Computed values

Formula & Space group & Case & Functional & Remark & Result \\
\hline
AcZnPO & P4/nmm & (100) surface, 18.3 Å film & r²SCAN & - & electron affinity (EA) 2.64 eV \\
CsClF2 & Pnnm & neutral chlorine vacancy defect, supercell of 32 atoms & PBEsol+D3(BJ) & - & theoretical largest gap near EF 3.575 eV; theoretical HOMO-LUMO gap 0.000 eV \\
Sc3CoAg2 & Cmmm & - & GGA-PBEsol & - & electronic DOS in a window of about ±0.4 eV centered on the Fermi energy 0.775 states/eV per atom \\
La3Co3Sb(0001) surface & P63/m & 10.6 Å thin film & GGA-PBEsol & - & electronic DOS in a window of about ±0.2 eV centered on the Fermi energy 0.931 states/eV per atom; largest local spin magnetic moment μ_spin 0.000 μB \\
Ni5As(110) surface & C2/m & 4.1 Å thin film & HSE & doubtful: it includes the strain energy of another functional's geometry & surface formation energy 1.68 J/m² \\
digallium tetraiodide(100) surface & C2 & 16.5 Å thin film & rMS-RPBEl & doubtful: it includes the strain energy of another functional's geometry & surface formation energy -0.04 J/m² \\
AuCu2Zn & P4/mmm & neutral copper antisite on the zinc site, vs. pure elements, 32 atoms/cell & MS-B86bl & doubtful: it includes the strain energy of another functional's geometry & defect formation energy 0.32 eV \\
LaPdSi & I41md & - & r²SCAN & - & formation energy -1.00 eV atom⁻¹ \\
Ta2Co2AlSb & I-42d & - & r2SCAN+rVV10 & - & hole effective mass mh* harmonically averaged over directions 0.672 mₑ \\
MgZr3Pt2PdIn2 & Amm2 & - & SevenNet-0 (machine-learned potential) & without LO-TO splitting & highest phonon wavenumber at q = 0 (without LO–TO splitting) 266 1/cm \\
Ti4NbGe3(101) surface & I4/mcm & 11.3 Å thin film & r²SCAN & - & surface formation energy 1.85 J/m² \\
Cs2PoI6 & Fm-3m & (111) surface, 13.5 Å film & r2SCAN+rVV10 & - & electron affinity (EA) 4.13 eV \\
Mg3HfIn4 & C2/m & magnesium-site cadmium (next to 4 Hf and 8 In), 1 out of 12 & r²SCAN & - & electronic DOS in a window of about ±0.4 eV centered on the Fermi energy 0.434 states/eV per atom \\
WGeAs(110) surface & C2/m & 12.1 Å thin film & r²SCAN & - & mean distance to the closest neighbouring atom 2.549 angstrom; vertical distance between the film's topmost and bottommost nuclei 11.09 angstrom; minimum atomic pair distance r_min 2.434 angstrom \\
InGa2TeSe2 & P3m1 & tellurium-site phosphorus (site 2 of 2), 1 out of 8 & LDA & doubtful & M_tot per cell 0.322 μB; largest local spin magnetic moment μ_spin 0.069 μB \\
Sc4Ge3 & I-43d & - & HSE & - & bulk elastic modulus 88 GPa \\